Computed values

Within r2SCAN+SOC, PtIn6Ge2O9 (Fm-3m) is found to have a valence-band spin splitting of 0.00 meV, a linear-in-k valence-band spin-splitting parameter of 0.00 eV Å, a SOC-induced conduction-band spin splitting of 0.00 meV and a conduction-band spin-splitting coefficient α of 0.00 eV Å.
C6H5NO7PbS (P-1, triclinic) was studied in r2SCAN+SOC, where its valence-band spin splitting equals 0.00 meV, its linear-in-k valence-band spin-splitting parameter equals 0.00 eV Å, its SOC-induced conduction-band spin splitting equals 0.00 meV and its conduction-band spin-splitting coefficient α equals 0.00 eV Å.
Within r2SCAN+SOC, Ca1 F1 K1 Nb2 O6 (Imma, orthorhombic) is found to have a valence-band spin splitting of 0.00 meV, a linear-in-k valence-band spin-splitting parameter of 0.00 eV Å, a SOC-induced conduction-band spin splitting of 0.00 meV and a conduction-band spin-splitting coefficient α of 0.00 eV Å.
Within r2SCAN+SOC, Na2 O8 P2 Ti1 (P-3, trigonal) is found to have a valence-band spin splitting of 0.00 meV, a linear-in-k valence-band spin-splitting parameter of 0.00 eV Å, a SOC-induced conduction-band spin splitting of 0.00 meV and a conduction-band spin-splitting coefficient α of 0.00 eV Å.